First-principles data

β-Si3N4(10-10) with 4.5 NH2 and 4.5 NH per nm², after adsorbing 6.0 HF per nm², 1.32 nm² cell | r2SCAN+rVV10 (remark: from a provisional projection) | ICOHP(H-N), mean for added H bonded to 1 N -8.62 eV | ICOBI bond index of the H–N bonds, averaged over added H with N coordination number 1 0.82